underdense amorphous InGaZnO4 of density 5.53 g/cm³, Zn atom (bonded to 4 O; 3.55 Å from the defect) at an O vacancy holding one H (charge +1; as H on metal; the missing O was bonded to 3 In and 1 Zn; nearest metals In at 1.8 Å, In at 2.5 Å, In at 2.8 Å, In at 2.9 Å and Zn at 3.0 Å) by r²SCAN (remark: such values missed their lab check; a learned potential made the glass) -> C_Q(⁶⁷Zn) -21.5 MHz, η (EFG) 0.79
OH-terminated amorphous SiO2 (4.1 OH nm⁻²), reaction MoF6 → MoF5* + F* at a full inhibitor layer of bis(dimethylamino)dimethylsilane (bound by SiMe2(NMe2)2 + H* → SiC4H12N* + C2H7N; 2.1 per nm²), slab cell with a surface area of 1.45 nm² by r²SCAN+rVV10 (remark: one patch of a glass that a learned potential made; the slab has a lower form) -> Bader charge of the reacting Si atom at the transition state 3.34 e, Bader charge of the reacting O atom at the transition state -1.13 e, Bader charge of the reacting Mo atom at the transition state 3.12 e, Bader charge of the reacting F atom at the transition state -0.82 e